CsAu(OH)2 (P1) by r2SCAN => heat of formation -1.02 eV/atom